Calculated properties

- one N atom replacing one O atom in amorphous Ga-Zn oxide (Ga:Zn atomic ratio 5:1), O site, first coordination shell in the undefected structure: 2 Ga (1.81, 1.92 Å) + 1 Zn (2.02 Å): HSE (remark: a learned potential made the glass; not checked against measurements, and a related check on crystals missed; the RPA puts such levels lower in energy; one site in one model) transition level (1+/1−) below Ec 1.52 eV
- fluorine-on-oxygen substitutional defect in InGaZnO4 (amorphous, 3 K/ps cooling), first coordination shell of the O site before defect formation: Zn 2.02 Å, In 2.07 Å, Zn 2.10 Å, In 2.12 Å: HISS (remark: a learned potential made the glass; not checked against measurements; one site in one model; one of its charges may have a lower form; the ion has left its site, so it's more like an interstitial near a neutral vacancy; includes a lasting rearrangement of the glass) transition level (1+/1−) below Ec -0.52 eV
- one Cl atom replacing one O atom in amorphous Ga-Zn oxide (Ga:Zn atomic ratio 2:1), site-averaged value: HSE06 (relaxed in HSE06) (remark: a learned potential made the glass; not checked against measurements; some of its traps are shallow in r2SCAN, and may ionise in a larger cell) transition level (1+/1−) below Ec -0.11 eV
- interstitial O in amorphous In-Ga-Zn oxide (In:Ga:Zn = 3:1:1), at a site where it rests at charge 0 as a peroxide ion, with O bonded to In at 2.26 Å, In at 2.29 Å, In at 2.31 Å, and O bonded to In at 2.27 Å, In at 2.28 Å: DD-PBE0 (remark: a learned potential made the glass; not checked against measurements, and a related check on crystals missed; a single hole may be bound too weakly; one site in one model; includes a lasting rearrangement of the glass) double acceptor level (1−/2−) below Ec 0.81 eV, double acceptor level (1−/2−) above Ev 1.98 eV
- hydrogen interstitial defect in amorphous In-Sn-Zn oxide of metal composition In:Sn:Zn = 4:1:1, simulation cell of 150 atoms, sample ID 2: r²SCAN (remark: a learned potential made the glass; not checked against measurements; the RPA puts such levels lower in energy) E_CBM − ε(+1/-1) for the lowest-energy site at each q (hydride only at q = -1) -1.39 eV
- an interstitial O2 molecule in amorphous Ga-Zn oxide (Ga:Zn = 1:1), at a site beside a void where it rests at charge 0 as a triplet O2 molecule, with O bonded to Zn at 2.33 Å, and O bonded to no metal: HISS (remark: a learned potential made the glass; not checked against measurements, and a related check on crystals missed; one site in one model; includes a lasting rearrangement of the glass) transition level (0/2−) below Ec 1.63 eV, double acceptor level (1−/2−) below Ec 1.27 eV
- an O vacancy in amorphous In-Ga-Sn oxide (In:Ga:Sn = 1:1:1), mean over sites: HSE (remark: a learned potential made the glass; not checked against measurements; the RPA puts such levels lower in energy; some of its traps are shallow in r2SCAN, and may ionise in a larger cell) transition level (2+/0) below Ec -0.38 eV, +2/0 defect level depth below the conduction band edge (positive = below EC), after any hop to a lower-energy site in each charge state -0.40 eV, +2/0 transition level below the conduction band, with both charges kept at one site -0.22 eV
- tetragonal tin monoxide, point defect P_{i}: DD-RSH-CAM + a hydrogenic model with r2SCAN's band mass (remark: an unsure finite-size correction; a lower state may be missing; the host's gap may be too wide; this method missed its lab check) acceptor level (0/1−) below Ec 0.45 eV
- O vacancy holding two H in amorphous Ga-Zn oxide (Ga:Zn = 1:5), site-averaged value: HSE (remark: a learned potential made the glass; not checked against measurements; the RPA puts such levels lower in energy) transition level (2+/0) below Ec 0.02 eV, +2/0 defect level depth below the conduction band edge (positive = below EC), after any hop to a lower-energy site in each charge state 0.04 eV
- chlorine incorporated in place of oxygen in an amorphous oxide of In, Ga and Zn in the atomic ratio 2:1:2, O site with Ga–O = 1.82 Å and In–O = 2.17, 2.27, 2.31 Å before defect formation: HISS (remark: a learned potential made the glass; not checked against measurements; one site in one model; one of its charges may have a lower form) transition level (1+/1−) below Ec -0.92 eV
- hydrogen interstitial defect in amorphous In-Si-Zn oxide of metal composition In:Si:Zn = 3:1:2, simulation cell of 145 atoms, sample ID 1: DD-PBE0 (remark: a learned potential made the glass; not checked against measurements) E_CBM − ε(+1/-1) for the lowest-energy site at each q (hydride only at q = -1) -0.56 eV, CTL (+1/-1) depth from the CBM, most stable site at each charge -0.33 eV
- rhombohedral BaTiO3 in R3m, C on Ba's site: HSE (remark: not converged with the cell's size; the host's gap is unsure) double donor level (2+/1+) below Ec 0.74 eV, donor ionization energy (1+/0) 0.30 eV
- N on O's site in amorphous In-Ga oxide (In:Ga = 1:5), at an O site originally bonded to Ga at 1.84 Å, Ga at 1.85 Å, Ga at 2.14 Å: r²SCAN (remark: a learned potential made the glass; not checked against measurements, and a related check on crystals missed; the RPA puts such levels lower in energy; one site in one model) transition level (1+/1−) below Ec 0.62 eV
- O_i in a-In2O3, at a site where it relaxes in charge state 0 to a peroxide ion, with O–In bonds of 2.12 and 2.20 Å on one O and 2.17 and 2.21 Å on the other: HISS (remark: a learned potential made the glass; not checked against measurements, and a related check on crystals missed; a single hole may be bound too weakly; one site in one model; includes a lasting rearrangement of the glass) acceptor level (0/1−) below Ec 0.31 eV, double acceptor level (1−/2−) below Ec 1.51 eV, double acceptor level (1−/2−) above Ev 1.49 eV
- oxygen interstitial defect in amorphous In-Ga-Zn oxide of metal composition In:Ga:Zn = 2:1:3, at a site where it rests at charge 0 as a peroxide ion, with O bonded to Zn at 2.01 Å, Ga at 2.13 Å, Zn at 2.39 Å, and O bonded to Zn at 1.98 Å, Zn at 2.09 Å, In at 2.50 Å: HSE06 (relaxed in HSE06) (remark: a learned potential made the glass; not checked against measurements, and a related check on crystals missed; one site in one model) acceptor level (0/1−) below Ec 0.11 eV, acceptor ionization energy (0/1−) 2.07 eV
- oxygen interstitial defect in amorphous In-Ga-Zn oxide of metal composition In:Ga:Zn = 1:4:1, site hosting a peroxo group at defect charge 0, one O having Ga and In neighbors at 1.94 and 2.22 Å respectively, its partner two Ga at 1.93 and 2.27 Å: DD-PBE0 (remark: a learned potential made the glass; not checked against measurements, and a related check on crystals missed; a single hole may be bound too weakly; one site in one model; a lower form of another sort isn't counted) acceptor level (0/1−) below Ec 1.93 eV, double acceptor level (1−/2−) below Ec 2.45 eV, acceptor ionization energy (0/1−) 2.30 eV, double acceptor level (1−/2−) above Ev 1.78 eV